First-principles data

At the HSE06 level, the (11-20) surface of La6RhCo2 (P-31m) (3.5 Å film) shows a calculated band gap of 0.00 eV. At the HSE06 level, Sc4CS3 (I4/mmm) shows a bulk modulus of 113 GPa. According to r²SCAN, In substituting for Pd in Rh7Pd (Fm-3m) (1 in 4) has a density of states within about 0.4 eV of the Fermi level of 1.420 states/eV per atom. At the rev-vdW-DF2 level, 4Ha-tantalum diselenide shows a density of states within about 0.4 eV of the Fermi level of 0.670 states/eV per atom. At the r2SCAN+SOC level, the point defect Pb_In in Y6PtIn2 (P-62m) (1 out of 6) shows a density of states within about 0.4 eV of the Fermi level of 1.200 states/eV per atom. At the PBEsol level, Sc4CoCu3 (P4/mmm) shows a formation energy of -0.29 eV/atom. According to LDA, a neutral Li interstitial in VSn4S5Se5 (P3m1) (45-atom cell) (remark: doubtful: the cells may differ in a second way, such as a distortion that only some of them made, so their differences needn't come from the stated change) has a net spin moment of the cell of 3.309 μB and a largest spin moment on one atom of 1.410 μB. At the r²SCAN level, the (110) surface of PtCu4 (I4/mmm) (7.7 Å thin film) shows a mean distance to the nearest neighbour of 2.463 Å, a distance between the film's outermost nuclei of 5.850 Å and a shortest distance between two atoms of 2.430 Å. According to LDA, the (100) surface of AlHfNbO6 (P42nm) (9.3 Å thin film) has a calculated band gap of 2.62 eV. According to GAM, Ca2MgCoS4 (Pmm2) has a magnetic moment of 0.28 μB/atom. At the HSE06 level, the (100) surface of Ti2MoAl3 (Cmmm) (4.1 Å thin film) shows a density of states within about 0.2 eV of the Fermi level of 0.565 states/eV per atom. According to r2SCAN+rVV10, the (10-10) surface of Ti2CoGa3 (P63/mmc) (4.3 Å thin film) has a density of states within about 0.2 eV of the Fermi level of 0.795 states/eV per atom, a spin polarisation near the Fermi level of -5.66 % and a largest spin moment on one atom of 1.121 μB. According to HSE06, the (100) surface of Mg2Zn3Se5 (I-4m2) (8.1 Å thin film) has a mean distance to the nearest neighbour of 2.446 Å, a distance between the film's outermost nuclei of 6.637 Å and a shortest distance between two atoms of 2.411 Å. At the r²SCAN level, Ca5Au2Sn (Fmmm) shows a density of states within about 0.4 eV of the Fermi level of 0.593 states/eV per atom. According to HSE06, the neutral point defect V_Ca in Ca2Zn6Si3 (P31m) (33-atom simulation cell) has a density of states within about 0.4 eV of the Fermi level of 0.190 states/eV per atom. According to HSE06, the point defect Zn_Ga (site 2 of 2) in Sc9Ga3O2 (P-3m1) (1 out of 6) has a substitution energy of 0.71 eV. According to GAM, the neutral point defect Nb_Ti in TiNbWN3 (P3m1) (24 atoms per supercell, pure elements as reference) has a formation energy of 0.95 eV. According to WC, the (100) surface of Y2Rh2Au (P4/mbm) (3.6 Å thin film) has a calculated band gap of 0.00 eV. At the mBEEF level, the (100) surface of MnAlGe (manganese aluminum germanide) (Pnma) (12.4 Å thin film) shows a largest spin moment on one atom of 3.840 μB. At the optB88-vdW level, the point defect Ga_Al (site 1 of 5) in Sr2AuAl7 (P4mm) (1 out of 28) (remark: doubtful: it includes the strain energy of another functional's geometry) shows a substitution energy of -0.12 eV. According to HSEsol+SOC, Hg3Zn4S7 (I-4m2) has a calculated widest gap near the Fermi level of 1.580 eV and a calculated gap between filled and empty levels of 1.580 eV. According to r²SCAN, the (0001) surface of Cr3C2 (chrome carbide) (R-3c) (4.5 Å thin film) (remark: doubtful) has a calculated band gap of 0.00 eV. In experiments on bulk Cr3C2 (Pnma), the band gap is 0 eV (metallic, no gap). At the HSE12s level, the (010) surface of GaAlAsSb (Pmc21) (21.6 Å thin film) shows an electron affinity of 4.06 eV. According to optB88-vdW, Te substituting for Se (next to 3 W) in TaWS2Se2 (R3m) (1 in 8) (remark: doubtful: the average over energy may be far from the value at the Fermi level itself, and can even change the other way) has a density of states within about 0.4 eV of the Fermi level of 0.361 states/eV per atom.